DFT (r2SCAN) predicts that YNi2Ga2 in I4/mmm has an interband part of Im ε(ω) at a photon energy of 0.5 eV of 73, an interband part of Im ε(ω) at a photon energy of 0.75 eV of 50, an interband part of Im ε(ω) at a photon energy of 1 eV of 28, an interband part of Im ε(ω) at a photon energy of 1.25 eV of 18, an interband part of Im ε(ω) at a photon energy of 1.5 eV of 13 and an interband part of Im ε(ω) at a photon energy of 2 eV of 12.
DFT (r2SCAN) gives Zr3Pt2 in P4/mbm an interband part of Im ε(ω) at a photon energy of 3 eV of 10 and an interband part of Im ε(ω) at a photon energy of 5 eV of 8.9.
DFT (r2SCAN) gives tetragonal SrGa6 in P4/mmm an interband part of Im ε(ω) at a photon energy of 0.5 eV of 24, an interband part of Im ε(ω) at a photon energy of 0.75 eV of 23, an interband part of Im ε(ω) at a photon energy of 1 eV of 21, an interband part of Im ε(ω) at a photon energy of 1.25 eV of 30, an interband part of Im ε(ω) at a photon energy of 1.5 eV of 38 and an interband part of Im ε(ω) at a photon energy of 2 eV of 30.
DFT (r2SCAN) predicts that hexagonal LaIr6Ge6 in P6/mmm has an interband part of Im ε(ω) at a photon energy of 3 eV of 15 and an interband part of Im ε(ω) at a photon energy of 5 eV of 10.
DFT (r2SCAN) predicts that Sc2IrCu in P4/mmm has an interband part of Im ε(ω) at a photon energy of 3 eV of 10 and an interband part of Im ε(ω) at a photon energy of 5 eV of 13.
DFT (r2SCAN) predicts that Mg12CuIn3 in P4/mmm has an interband part of Im ε(ω) at a photon energy of 3 eV of 5.9 and an interband part of Im ε(ω) at a photon energy of 5 eV of 1.1.
DFT (r2SCAN) predicts that monoclinic SrPt2Sn2 in C2/m has an interband part of Im ε(ω) at a photon energy of 0.5 eV of 36, an interband part of Im ε(ω) at a photon energy of 0.75 eV of 35, an interband part of Im ε(ω) at a photon energy of 1 eV of 26, an interband part of Im ε(ω) at a photon energy of 1.25 eV of 23, an interband part of Im ε(ω) at a photon energy of 1.5 eV of 20 and an interband part of Im ε(ω) at a photon energy of 2 eV of 16.
DFT (r2SCAN) gives Ti2RhPt in P4/mmm an interband part of Im ε(ω) at a photon energy of 0.5 eV of 30, an interband part of Im ε(ω) at a photon energy of 0.75 eV of 19, an interband part of Im ε(ω) at a photon energy of 1 eV of 25, an interband part of Im ε(ω) at a photon energy of 1.25 eV of 33, an interband part of Im ε(ω) at a photon energy of 1.5 eV of 37 and an interband part of Im ε(ω) at a photon energy of 2 eV of 22.
DFT (r2SCAN) gives orthorhombic Y4AuInO in Cmcm an interband part of Im ε(ω) at a photon energy of 3 eV of 7.3 and an interband part of Im ε(ω) at a photon energy of 5 eV of 4.9.
DFT (r2SCAN) predicts that W2RhB2 in P4/mbm has an interband part of Im ε(ω) at a photon energy of 3 eV of 22 and an interband part of Im ε(ω) at a photon energy of 5 eV of 12.
DFT (r2SCAN) gives hexagonal Au5Zn4 in P63/mcm an interband part of Im ε(ω) at a photon energy of 0.5 eV of 184, an interband part of Im ε(ω) at a photon energy of 0.75 eV of 61, an interband part of Im ε(ω) at a photon energy of 1 eV of 34, an interband part of Im ε(ω) at a photon energy of 1.25 eV of 27, an interband part of Im ε(ω) at a photon energy of 1.5 eV of 17 and an interband part of Im ε(ω) at a photon energy of 2 eV of 13.
r2SCAN+U predicts that tetragonal BaNdMn2O6 in P4/mmm has an interband part of Im ε(ω) at a photon energy of 0.5 eV of 2.7, an interband part of Im ε(ω) at a photon energy of 0.75 eV of 2.8, an interband part of Im ε(ω) at a photon energy of 1 eV of 2.9, an interband part of Im ε(ω) at a photon energy of 1.25 eV of 2.7, an interband part of Im ε(ω) at a photon energy of 1.5 eV of 2.9 and an interband part of Im ε(ω) at a photon energy of 2 eV of 3.4.